{"compound": "rock-salt strontium sulfide(001)", "system": "17.9 Å film", "method": "r²SCAN", "theoretical bandgap energy [eV]": 2.90, "lab value": "bulk SrS (face-centred cubic, Fm-3m): band gap 4.3 eV"}
{"compound": "HgK₂Te₂(010)", "space_group": "No. 12", "system": "3.5 Å film", "method": "HISS", "theoretical bandgap energy [eV]": 2.89}
{"compound": "Ir3Rh5", "space_group": "P4/mmm", "system": "(110) surface, 3.8 Å film", "method": "HISS", "theoretical bandgap energy [eV]": 0.00}
{"compound": "Al₃InN₄(112̄0)", "space_group": "No. 160", "system": "4.8 Å film", "method": "HSE", "theoretical bandgap energy [eV]": 2.01}